According to r2SCAN, the S<sub>Ag</sub>[0] defect in Na<sub>3</sub>AgS<sub>2</sub> (Ibam, #72) (periodic cell with 24 atoms) has an average outward relaxation of the first-neighbor shell around the defect of 0.208 Å and a maximum host-atom displacement of 0.360 Å.
According to r2SCAN, Ti substituting for Nb in Ba3MgNb2O9 (P-3m1) (25% Ti) has a lattice parameter along the a axis of 5.766 Å, a c lattice constant of 7.082 Å, an average nearest-neighbor distance at the 6-coordinate dopant site of 1.999 Å and an atomic volume change ΔΩ/Ω<sub>0</sub> of -0.753 %.
At the PBE level, the C<sub>N</sub> defect (site 4 of 4) in α-germanium nitride (1 of 16 replaced) shows a lattice parameter along the a axis of 8.329 Å, a c lattice constant of 6.004 Å, an average nearest-neighbor distance at the 3-coordinate dopant site of 1.917 Å and an atomic volume change ΔΩ/Ω<sub>0</sub> of 0.817 %.
According to HSE06, SrPbTi<sub>2</sub>O<sub>6</sub> (P4mm, #99) has a theoretical largest energy gap near the Fermi level of 3.229 eV and a theoretical HOMO-LUMO gap of 3.229 eV. In experiments on Pb0.5Sr0.5TiO3 (alloy), the optical gap is 3.55 eV (film).
According to r2SCAN, Sn4Se5S3 (P1) has a direction-averaged hole mass m<sub>h</sub> (harmonic mean) of 0.605 m_e and an energy of mixing ΔE<sub>mix</sub> (reference states: SnS<sub>2</sub> and SnSe<sub>2</sub>, both in space group I-42d) of 2.340 meV atom⁻¹.
At the PET-MAD-S 1.6+D3(BJ) (machine-learned potential) level, an ultrathin sheet of 3R-tungsten disulfide (3-layer) shows an energy of cleavage of 0.55 J/m².
At the PW91 level, corundum-type indium(III) sulfide shows a theoretical minimum direct band gap of 0.942 eV. In experiments on In2S3 (β, tetragonal, spinel type, I41/amd), the smallest direct gap is 2.03 eV.
At the PBE level, a (10-10)-oriented surface of ScNbC<sub>2</sub> (R-3m, #166) (t<sub>film</sub> = 3.7 Å) shows an ionization potential (IP) of 3.51 eV.
At the MACE-MPA-0 (machine-learned potential) level, Bi<sub>3</sub>AsAl<sub>4</sub>O<sub>12</sub> (R3m, #160) shows an average volume per atom of 11.8 Å3/atom.
According to HSE06, a (0001)-oriented surface of ScInO<sub>3</sub> (R-3, #148) (t<sub>film</sub> = 14.2 Å) has a theoretical band gap of 4.66 eV.
According to WC, a (1 0 0)-oriented surface of AgAl<sub>5</sub> (C2/m, #12) (t<sub>film</sub> = 21.0 Å) (remark: doubtful: it includes the strain energy of another functional's geometry) has an E<sub>surf</sub> of 0.92 J/m².
At the PBE0@PBE level, a (101)-oriented film of GeO<sub>2</sub> (germania) (ca. 7 Å thick) shows a theoretical band gap of 3.55 eV.
At the PBE+D3(BJ) level, an ultrathin sheet of NbS<sub>2</sub> (niobium disulfide) (P6<sub>3</sub>/mmc, #194) (2-layer) shows an electron work function of 6.11 eV.
At the LDA level, a (1 1 0)-oriented surface of CoNiAl<sub>2</sub> (P4/mmm, #123) (t<sub>film</sub> = 8.2 Å) (remark: doubtful: it includes the strain energy of another functional's geometry) shows an E<sub>surf</sub> of 2.29 J/m².
According to PBE, HfSiO<sub>4</sub> (hafnium silicate) (I-4m2, #119) (+1% biaxial strain in the (001) plane, indexed on the ordered cell) has a theoretical largest energy gap near the Fermi level of 4.744 eV and a theoretical HOMO-LUMO gap of 4.744 eV. Experimentally, unstrained HfSiO4 (amorphous) has a band gap of 6.0 eV.
According to PBE, the (110) surface of NiCu3 (Pmmm) (8.2 Å film) has an electron work function of 4.79 eV.
According to PBEsol, Sc substituting for Ti in MgB2TiO6 (R-3) (1 in 4) has a lattice parameter along the a axis of 4.676 Å, a c lattice constant of 14.67 Å, an average nearest-neighbor distance at the 6-coordinate dopant site of 2.091 Å and an atomic volume change ΔΩ/Ω<sub>0</sub> of 1.910 %.
According to MACE-MPA-0 (machine-learned potential), VWN2 (Imm2) has an average volume per atom of 9.4 Å3/atom.
According to MACE-MPA-0 (machine-learned potential), the Mo<sub>Cr</sub> defect in Z-phase NbCrN (1 of 8 replaced) has a substitution energy E<sub>sub</sub> of 0.55 eV.
At the rev-vdW-DF2 level, FeI2 (P-3m1) (remark: not the ground state) shows a lattice parameter along the a axis of 3.961 Å, a c lattice constant of 6.710 Å, a volumetric mass density of 5.639 g/cm³, a mean nearest-neighbor separation of 2.803 Å and a mean interlayer distance of 6.710 Å. When it is measured, a = 4.04, c = 6.74 Å (CdI2 type) and the density is 5315 kg/m³, or 5.315 g/cm³ (hexagonal, 298 K).
At the WC level, a (11-20)-oriented surface of hcp silver (t<sub>film</sub> = 5.9 Å) (remark: doubtful) shows a N(E) within ~0.2 eV of E<sub>F</sub> of 0.440 states/eV per atom.
According to r2SCAN, the (100) surface of TaWSi4 (C2/m) (12.0 Å film) (remark: doubtful: it includes the strain energy of another functional's geometry) has an E<sub>surf</sub> of 2.28 J/m².
At the r2SCAN level, a (0 1 0)-oriented surface of RbCuBr<sub>3</sub> (Pbcn, #60) (t<sub>film</sub> = 18.3 Å) (remark: not the ground state; doubtful: it includes the strain energy of another functional's geometry) shows an E<sub>surf</sub> of 0.10 J/m².
According to r2SCAN, the (010) surface of HfTiCSi (Pmc21) (9.6 Å film) has an electron work function of 4.01 eV.